Calculated properties

| Compound | Space group | Method | Calculated band gap by G0W0, before the exciton [eV] |
|---|---|---|---|
| Mg2BeSi3N6 | Cc | G0W0 from r2SCAN, before the exciton | 6.70 |